First-principles data

When Ag2ZnSnTe4 (space group I-4) (temperature: 300) is calculated with Boltzmann equation in PBEsol, the average phonon linewidth-to-frequency ratio at 300 K from the Boltzmann transport equation with PBEsol is 3.37 % and the relative contribution of phonon coherences to the lattice thermal conductivity at 300 K (BTE, PBEsol) is 3.40 %.
We ran HSE on HfCuCsTe₃ (space group Cmcm, #63) and found that its computed band gap is 0.38 eV.
We ran r²SCAN on Zr₅Mg₃ (space group Pmm2, #25) and found that its density is 4.79 g/cm³, its energy above the convex hull of competing phases is 53 meV/atom, its E_coh per atom is 4.16 eV/atom and its density of states at the Fermi energy is 0.77 per eV per atom.
When NiNb₂As (space group P2₁/m, #11) is calculated with r²SCAN, the formation energy is -0.54 eV/atom.
We ran r²SCAN on kappa-phase W₄Hf₉S and found that its density is 14.13 g/cm³, its energy above the convex hull of competing phases is 14 meV/atom, its E_coh per atom is 6.88 eV/atom and its density of states at the Fermi energy is 0.74 per eV per atom.
We ran r²SCAN on the (0001) facet of WAl₂O₆ (space group P3̄1m, #162) and found that its VBM depth below vacuum is 9.25 eV.
We ran r²SCAN on Rb6AlSb3 (space group P21/m) and found that its magnetization M is 0.00 μ_B/atom.
When Sr2HfO4 (space group P42/ncm) is calculated with Boltzmann equation in r2SCAN, the relative coherence contribution to the lattice thermal conductivity at 300 K (BTE, r2SCAN) is 27.50 %, the max/min LTC anisotropy at 300 K (DFT-r2SCAN + BTE) is 1.80, the r2SCAN BTE phonon thermal conductivity κ_ph in the direction of poorest heat conduction at 300 K is 1.53 W/(m·K), the r2SCAN Boltzmann-equation mean phonon linewidth relative to frequency at 300 K is 4.76 % and the orientationally averaged κ_lat at 300 K from r2SCAN is 2.35 W/(m·K).
When HgLi₂SiSe₄ (space group I4̄2m, #121) is calculated with r²SCAN, the bulk modulus K is 38 GPa.
When WVMg₂O₆ (space group P1, #1) is calculated with HSE06, on the structure from r2SCAN+U+rVV10, of the electrons alone, at long wavelengths, the refractive index anisotropy (Δn) is 0.269 and the optical index n is 2.280.
When Na2Ca2Si5O13 (space group P-1) is calculated with r²SCAN, the density is 2.84 g/cm³, the energy above the convex hull of competing phases is 13 meV/atom and the E_coh per atom is 6.03 eV/atom.
When Y2Ge2O7 (space group P21/c) is calculated with r²SCAN, the density is 4.69 g/cm³, the energy above the convex hull of competing phases is 61 meV/atom and the E_coh per atom is 6.05 eV/atom.
When Hf₄CaSr₃O₁₂ (space group Pm, #6) is calculated with MPB, on r2SCAN with the gap of HSE06, the short-wavelength limit of anomalous group-velocity dispersion in a waveguide is 562 nm.
When RbNbO₈P₂ (space group P2₁/c, #14) is calculated with r²SCAN (remark: without LO-TO splitting), the highest optical phonon frequency at Γ is 1288 cm⁻¹.
We ran r2SCAN with the coupling to phonons on YPt2In (space group P63/mmc) and found that its linear specific heat coefficient at the r2SCAN level is 8.18 mJ/(mol K²).
We ran r²SCAN on ScYSrTe₄ (space group Pnma, #62) and found that its volume per atom is 32.9 Å³ per atom.